Calculated properties

- non-crystalline In–Ga–Zn oxide with [In]:[Ga]:[Zn] = 2:1:1, O atom (neighbours Ga at 1.86 Å (which has 5 O), Ga at 1.88 Å (5 O), Zn at 2.10 Å (4 O), In at 2.14 Å (6 O)), defect-free, quenched sample 8: r2SCAN ΔSCF (remark: not checked against measurements; a learned potential made the glass) O 1s BE shift vs. mean O BE of the defect-free film 0.89 eV
- bare Ir(111) slab, O atom (in C3NiO3; bonded to C; O-C 1.14 Å) of the adsorbed product of the step Ni(CO)4 → Ni(CO)3* + CO*, coverage 0.98 per nm²: PBEsol ΔSCF on r2SCAN+rVV10 geometries (remark: not checked against measurements; the product may have lower forms; a charge-transfer final state, so the main line may lie higher) O 1s binding energy shift relative to O bonded to C in gas-phase Ni(CO)$_4$ (work function of the adsorbate-free surface added) -2.13 eV
- non-crystalline In–Ga–Zn oxide with [In]:[Ga]:[Zn] = 2:3:1, O atom (neighbours Ga at 1.93 Å (which has 4 O), In at 2.22 Å (6 O), Zn at 2.22 Å (4 O), In at 2.34 Å (6 O); 3.91 Å from the defect) at an O vacancy (charge +2; the missing O was bonded to 1 In and 2 Ga; nearest metals In at 1.9 Å, Ga at 2.5 Å, Ga at 2.6 Å, Ga at 3.0 Å and Ga at 3.3 Å): LAK ΔSCF on r2SCAN geometries (remark: not checked against measurements; a learned potential made the glass; without the cell's charged background, about 0.2 eV higher per unit of positive charge) O 1s BE shift vs. mean O BE of the defect-free film 0.19 eV
- Hf1 O4 Si1 in I4$_1$/amd, No. 141, N$_{O}$-Si$_{Hf}$ associate, charge -1, atom: O with 2 Si at 1.64 to 1.74 Å and 1 Hf at 2.17 Å, 1.7 Å from the defect: HSE06 ΔSCF on r2SCAN geometries (remark: such values missed their lab check) O 1s core-level binding energy shift from the defect-free crystal 0.83 eV
- amorphous oxide of Ga and Zn in the atomic ratio 1:1, O atom (neighbours Ga at 1.84 Å (which has 4 O), Zn at 1.90 Å (4 O), Zn at 1.92 Å (5 O)), defect-free, quenched sample 4: r2SCAN ΔSCF (remark: not checked against measurements; a learned potential made the glass) O 1s BE shift vs. mean O BE of the defect-free film -0.03 eV
- bare (10$\bar{1}$0) face of beta-Si$_3$N$_4$, O atom (bonded to C) of intact adsorbed CO, coverage 0.76 per nm²: r2SCAN ΔSCF on r2SCAN+rVV10 geometries (remark: not checked against measurements; a bond of the surface opens; less sure, as electrons probably drifted into a level that the hole pulls down) O 1s binding energy minus that of O bonded to C in gaseous CO -5.53 eV, final-state relaxation contribution to the O 1s chemical shift from oxygen bonded to carbon in the free CO molecule -3.47 eV
- SiO$_2$/Si$_{0.75}$Ge$_{0.25}$(110) strained to Si, O atom (bonded to 2 Si at 1.61 Å with an angle of 146°; 3.5 Å from the defect's centre; 5.0 Å into the amorphous SiO2 from the interface) at an O vacancy (charge 0; 3.4 Å into the amorphous SiO2 from the interface) in a stack: HSE06 ΔSCF (remark: atoms' shifts narrowly missed their lab check; one small model of the interface) oxygen 1s binding energy minus its average over the interior of the amorphous SiO$_2$ lacking the defect -0.19 eV
- SiO2 on Si(001) (model 3), O atom (bonded to 2 Si at 1.64 to 1.65 Å with an angle of 142°; 2.3 Å from the defect's centre; 0.1 Å into the Si from the interface) at a regular Si-Si bond with added O (charge 0; 1.5 Å into the Si from the interface) in a stack: HSE06 ΔSCF (remark: atoms' shifts narrowly missed their lab check; one small model of the interface) XPS binding-energy shift of O 1s from the same atom's defect-free value 0.31 eV
- amorphous oxide of In and Ga in the atomic ratio 1:1, O atom (neighbours Ga at 1.81 Å (which has 4 O), In at 2.07 Å (6 O), In at 2.17 Å (5 O)), defect-free, quenched sample 5: LAK ΔSCF on r2SCAN geometries (remark: not checked against measurements; a learned potential made the glass) O 1s BE shift vs. mean O BE of the defect-free film -0.27 eV
- Al2O3 on 4H-SiC(0001), O atom (bonded to 1 H at 0.97 Å, 1 Si at 1.73 Å and 1 Al at 1.93 Å; bonded to the added H; 0.8 Å into the amorphous Al2O3 from the interface at the Si face (0001) of 4H-SiC) at interstitial H (charge +1; 1.2 Å into the amorphous Al2O3 from the interface at the Si face (0001) of 4H-SiC) in a stack: PBEsol ΔSCF on HSE06 geometries (remark: atoms' shifts narrowly missed their lab check; one small model of the interface) XPS binding-energy shift of O 1s from the same atom's defect-free value 3.50 eV, initial-state contribution to the O 1s core-level shift relative to the same atom without the defect 3.05 eV, core-hole screening contribution to the O 1s shift with respect to the same atom in the absence of the defect 0.45 eV
- (001)Si/Al$_2$O$_3$ structure, O atom (bonded to 2 Si at 1.72 to 1.75 Å and 1 Al at 1.99 Å; 5.5 Å from the defect's centre; 0.1 Å into the amorphous Al2O3 from the interface) at interstitial H (charge +1; 1.5 Å into the amorphous Al2O3 from the interface) in a stack: HSE06 ΔSCF (remark: atoms' shifts narrowly missed their lab check; one small model of the interface) oxygen 1s binding energy minus its average over the interior of the amorphous Al$_2$O$_3$ lacking the defect 1.17 eV
- non-crystalline In–Ga–Zn oxide with [In]:[Ga]:[Zn] = 3:2:1, O atom (neighbours In at 2.10 Å (which has 5 O), In at 2.11 Å (6 O), In at 2.11 Å (5 O); 3.02 Å from the defect) at an O vacancy holding one H (charge -1; as H on metal; the missing O was bonded to 2 In and 1 Ga; nearest metals In at 1.9 Å, In at 2.1 Å, Ga at 2.4 Å, Ga at 3.3 Å and Ga at 3.4 Å): r2SCAN ΔSCF (remark: not checked against measurements; a learned potential made the glass; it may ionize in a larger cell; metals trap two of the electrons, and in HSE06 such forms are almost never as stable as charge +1; without the cell's charged background, about 0.2 eV higher per unit of positive charge) O 1s BE shift vs. mean O BE of the defect-free film -1.04 eV
- amorphous oxide of In and Zn in the atomic ratio 1:3, O atom (of a hydroxyl; neighbours Zn at 2.07 Å (which has 4 O), In at 2.22 Å (6 O), In at 2.35 Å (6 O); H at 0.974 Å; 0.97 Å from the defect) at interstitial H (charge +1; as a hydroxyl; nearest metals Zn at 2.4 Å, In at 2.5 Å, Zn at 2.5 Å, In at 2.6 Å and Zn at 3.0 Å): r2SCAN ΔSCF (remark: a learned potential made the glass; without the cell's charged background, about 0.2 eV higher per unit of positive charge) O 1s BE shift vs. mean O BE of the defect-free film 2.03 eV
- a-Hf$_{0.5}$Zr$_{0.5}$O$_2$-coated a-SiO$_2$, O atom (bonded to 2 Hf at 2.04 to 2.21 Å and 1 Zr at 2.06 Å; 5.1 Å from the defect's centre; 2.8 Å into the amorphous Hf0.5Zr0.5O2 from the interface) at an O vacancy (charge -2; 5.6 Å into the amorphous Hf0.5Zr0.5O2 from the interface) in a stack: PBEsol ΔSCF on HSE06 geometries (remark: atoms' shifts narrowly missed their lab check; one small model of the interface; includes a wider rearrangement of the stack) oxygen 1s binding energy minus its average over the interior of the amorphous Hf$_{0.5}$Zr$_{0.5}$O$_2$ lacking the defect -0.37 eV, O 1s initial-state shift with respect to the average binding energy in the interior of the amorphous Hf$_{0.5}$Zr$_{0.5}$O$_2$ without the defect -0.45 eV, final-state contribution to the O 1s core-level shift relative to the mean line inside defect-free amorphous Hf$_{0.5}$Zr$_{0.5}$O$_2$ 0.08 eV
- amorphous oxide of Ga and Zn in the atomic ratio 2:1, O atom (neighbours Ga at 1.89 Å (which has 4 O), Ga at 1.91 Å (5 O), Ga at 1.98 Å (5 O), Zn at 2.12 Å (4 O); 3.74 Å from the defect) at an O vacancy (charge +2; the missing O was bonded to 2 Ga and 1 Zn; nearest metals Zn at 2.2 Å, Ga at 2.9 Å, Ga at 3.4 Å, Ga at 3.4 Å and Zn at 3.4 Å): r2SCAN ΔSCF (remark: not checked against measurements; a learned potential made the glass; includes a lasting rearrangement of the glass; without the cell's charged background, about 0.2 eV higher per unit of positive charge) O 1s BE shift vs. mean O BE of the defect-free film 0.00 eV
- amorphous oxide of In and Ga in the atomic ratio 1:2, O atom (neighbours In at 1.99 Å (which has 4 O), In at 2.02 Å (5 O), Ga at 2.05 Å (5 O); 2.85 Å from the defect) at an O vacancy (charge +2; the missing O was bonded to 1 In and 2 Ga; nearest metals Ga at 2.4 Å, In at 2.5 Å, Ga at 2.5 Å, In at 3.1 Å and Ga at 3.6 Å): LAK ΔSCF on r2SCAN geometries (remark: not checked against measurements; a learned potential made the glass; includes a lasting rearrangement of the glass; without the cell's charged background, about 0.2 eV higher per unit of positive charge) O 1s BE shift vs. mean O BE of the defect-free film -0.33 eV
- OH-terminated m-HfO$_2$(001) (7.6 bridging OH nm⁻²), O atom (bonded to H and C, and to Hf of the surface; donating an H bond to O) of intact adsorbed iPrOH, coverage 0.95 per nm²: HSE06 ΔSCF on r2SCAN+rVV10 geometries (remark: not checked against measurements) O 1s XPS binding-energy shift w.r.t. O bonded to H and C in gas-phase (CH3)2CHOH -0.12 eV
- amorphous oxide of Ga and Zn in the atomic ratio 1:2, O atom (neighbours Ga at 1.84 Å (which has 4 O), Zn at 1.92 Å (4 O), Zn at 2.15 Å (4 O), Zn at 2.32 Å (4 O); 2.53 Å from the defect) at an O vacancy holding one H (charge +1; as H on metal; the missing O was bonded to 4 Zn; nearest metals Zn at 1.7 Å, Zn at 2.0 Å, Zn at 2.2 Å, Zn at 2.7 Å and Zn at 3.2 Å): HSE06 ΔSCF on r2SCAN geometries (remark: not checked against measurements; a learned potential made the glass; without the cell's charged background, about 0.2 eV higher per unit of positive charge) O 1s BE shift vs. mean O BE of the defect-free film -0.13 eV
- bare Ti(0001) slab, O atom (in C4MoO4; bonded to C) of reacted Mo(CO)6 (split into C4MoO4 (on Ti), C (on Ti), O (on Ti) and CO (on Ti)), coverage 0.84 per nm²: PBEsol ΔSCF on r2SCAN+rVV10 geometries (remark: not checked against measurements; other products may be lower; a charge-transfer final state, so the main line may lie higher) O 1s XPS chemical shift (work function of the adsorbate-free surface added) from O bound to C in gas-phase molybdenum hexacarbonyl -3.28 eV
- θ-TaN(0001), with a full layer of NH in the places of the next N, O atom (in ClMoO2; bonded to Mo; accepting 2 H bonds from N; one of 2 alike) of the adsorbed product of the step N-H* + MoO2Cl2 → N-MoO2Cl* + HCl, coverage 1.12 per nm²: r2SCAN ΔSCF on r2SCAN+rVV10 geometries (remark: not checked against measurements; an idealized termination; the program warned about the relaxation's electronic state; the slab is probably too thin, so it may be 0.4 eV off; the product may have lower forms) O 1s binding energy shift relative to O bonded to Mo in gas-phase MoO$_2$Cl$_2$ (work function of the adsorbate-free surface added) -5.61 eV, O 1s BE shift, initial-state part (adsorbate-free surface WF added, reference: O bonded to Mo in gas-phase MoO$_2$Cl$_2$) -3.03 eV, electronic relaxation part of the work-function-corrected oxygen 1s XPS shift vs. O attached to Mo in MoO$_2$Cl$_2$ vapour (Φ of the adsorbate-free surface added) -2.58 eV
- TiN(001)/amorphous SiO$_2$/TiN(001) with an excess of 1.7 O atoms nm⁻², O atom (bonded to 1 Si at 1.61 Å and 1 Ti at 1.89 Å with an angle of 116°; 4.2 Å from the defect's centre; 1.9 Å into the amorphous SiO2 from the electrode's outer plane) at La on Si's site (2.9 Å into the amorphous SiO2 from the electrode's outer plane) in a stack: r2SCAN ΔSCF (remark: atoms' shifts narrowly missed their lab check; one small model of the interface; atoms move off their sites) XPS binding-energy shift of O 1s from the same atom's defect-free value -2.70 eV
- a-ZrO$_2$-coated a-SiO$_2$, O atom (bonded to 1 Si at 1.61 Å and 1 Zr at 1.94 Å with an angle of 136°; 2.8 Å from the defect's centre; 0.4 Å into the amorphous SiO2 from the interface) at an O vacancy (charge 0; 0.3 Å into the amorphous ZrO2 from the interface) in a stack: HSE06 ΔSCF (remark: atoms' shifts narrowly missed their lab check; one small model of the interface) XPS binding-energy shift of O 1s from the same atom's defect-free value -0.14 eV
- non-crystalline In–Ga–Zn oxide with [In]:[Ga]:[Zn] = 2:1:3, O atom (neighbours Zn at 1.83 Å (which has 3 O), Zn at 1.96 Å (4 O), Zn at 2.02 Å (4 O), In at 2.40 Å (6 O); 2.82 Å from the defect) at an O vacancy (charge +2; the missing O was bonded to 1 Ga and 3 Zn; nearest metals Zn at 2.2 Å, Ga at 2.2 Å, Zn at 2.2 Å, Zn at 2.6 Å and Ga at 3.2 Å): r2SCAN ΔSCF (remark: not checked against measurements; a learned potential made the glass; includes a lasting rearrangement of the glass; without the cell's charged background, about 0.2 eV higher per unit of positive charge) O 1s BE shift vs. mean O BE of the defect-free film 0.64 eV
- non-crystalline In–Ga–Zn oxide with [In]:[Ga]:[Zn] = 1:3:2, O atom (of a hydroxyl; neighbours Zn at 1.96 Å (which has 5 O), Zn at 2.03 Å (4 O), In at 2.56 Å (4 O); H at 0.974 Å; 0.97 Å from the defect) at interstitial H (charge -1; as a hydroxyl; nearest metals Zn at 2.4 Å, Zn at 2.4 Å, Zn at 2.4 Å, Ga at 2.6 Å and In at 2.7 Å): LAK ΔSCF on r2SCAN geometries (remark: a learned potential made the glass; metals trap two of the electrons, and in HSE06 such forms are almost never as stable as charge +1; includes a lasting rearrangement of the glass; without the cell's charged background, about 0.2 eV higher per unit of positive charge) O 1s BE shift vs. mean O BE of the defect-free film 0.53 eV
- SiO$_2$/GaN (polar faces), O atom (bonded to 1 Si at 1.59 Å and 1 Ga at 1.79 Å with an angle of 121°; 3.0 Å from the defect's centre; 1.3 Å into the amorphous SiO2 from the interface at the N face (000-1) of GaN) at an N dangling bond (backed by three Ga) with O in place of the N (charge 0; 1.0 Å into the GaN from the interface at the N face (000-1) of GaN) in a stack: r2SCAN ΔSCF on HSE06 geometries (remark: atoms' shifts narrowly missed their lab check; one small model of the interface) oxygen 1s binding energy minus its average over the interior of the amorphous SiO$_2$ lacking the defect -1.26 eV
- non-crystalline In–Ga–Zn oxide with [In]:[Ga]:[Zn] = 4:1:1, O atom (neighbours Ga at 1.86 Å (which has 4 O), Zn at 2.02 Å (4 O), In at 2.24 Å (5 O), In at 2.43 Å (6 O); 2.14 Å from the defect) at an O vacancy (charge +2; the missing O was bonded to 2 In and 1 Ga; nearest metals In at 2.0 Å, Ga at 2.1 Å, In at 2.7 Å, Zn at 3.1 Å and Ga at 3.1 Å): r2SCAN ΔSCF (remark: not checked against measurements; a learned potential made the glass; without the cell's charged background, about 0.2 eV higher per unit of positive charge) O 1s BE shift vs. mean O BE of the defect-free film 0.69 eV
- SiO2 on the polar faces of 4H-SiC, O atom (bonded to 3 Si at 1.89 to 1.92 Å; 0.3 Å from the defect's centre; 0.9 Å into the 4H-SiC from the interface at the Si face (0001) of 4H-SiC) at a C vacancy (charge +2; 1.3 Å into the 4H-SiC from the interface at the Si face (0001) of 4H-SiC) in a stack: PBEsol ΔSCF on HSE06 geometries (remark: atoms' shifts narrowly missed their lab check; one small model of the interface; atoms move off their sites; includes this model's interface dipole) oxygen 1s binding energy minus its average over the interior of the amorphous SiO$_2$ lacking the defect 1.41 eV, O 1s initial-state shift with respect to the average binding energy in the interior of the amorphous SiO$_2$ without the defect 3.26 eV, final-state contribution to the O 1s core-level shift relative to the mean line inside defect-free amorphous SiO$_2$ -1.85 eV
- β-Ga$_2$O$_3$, F$_{O}$-Mg$_{Ga}$ associate, charge 0, on the O site with 3 Ga at 1.84 to 1.94 Å and the Ga site with 6 O at 1.94 to 2.07 Å, atom: O with 2 Ga at 1.80 to 1.91 Å and 1 Mg at 2.00 Å, 2.0 Å from the defect: HSE06 ΔSCF on r2SCAN geometries (remark: such values missed their lab check) O 1s core-level shift relative to the same site in the perfect crystal -0.58 eV, O 1s core-level shift with respect to the site-averaged pristine bulk value -0.81 eV
- bare Rh(111) slab, O atom (bonded to C; O-C 1.15 Å; one of 2 alike) of intact adsorbed dicobalt hexacarbonyl tert-butylacetylene, coverage 1.01 per nm²: PBEsol ΔSCF on r2SCAN+rVV10 geometries (remark: not checked against measurements; partly dissociated, with a bond stretched by over 18%; at best metastable, as a reacted form is lower; a charge-transfer final state, so the main line may lie higher) ΔE$_B$(O 1s) + Φ(adsorbate-free surface), relative to gaseous Co2(CO)6(HC≡CtBu), O bonded to C -2.11 eV
- HfSiO4 on Si(001), O atom (bonded to 2 Si at 1.61 to 1.68 Å with an angle of 135°; 1.6 Å from the defect's centre; 0.1 Å into the Si from the interface) at a Si dangling bond (backed by two Si and one O) (charge +1; 1.0 Å into the Si from the interface) in a stack: HSE06 ΔSCF (remark: atoms' shifts narrowly missed their lab check; one small model of the interface) XPS binding-energy shift of O 1s from the same atom's defect-free value 0.78 eV
- Al1 As1, O$_{As}$-Si$_{Al}$ associate, charge 0, atom: O with 3 Al at 1.89 Å, part of the defect: r2SCAN ΔSCF (remark: such values missed their lab check; one k-point can split like atoms by about 0.3 eV) O 1s XPS chemical shift vs. O on the As site (q = +1) -0.69 eV, initial-state component of the O 1s XPS chemical shift, referenced to oxygen substituting for arsenic in the +1 charge state -0.73 eV, final-state component of the O 1s CLS (vs. O_As with q = +1) 0.04 eV
- hydroxylated α-Al2O3(1-102), with 4.1 terminal OH and 4.1 bridging OH per nm², O atom (bonded to H and C, and to Al of the surface; accepting an H bond from O, donating an H bond to O) of intact adsorbed EtOH, coverage 0.82 per nm²: HSE06 ΔSCF on r2SCAN+rVV10 geometries (remark: not checked against measurements) O 1s XPS binding-energy shift relative to O bonded to H and C in gaseous ethanol -0.49 eV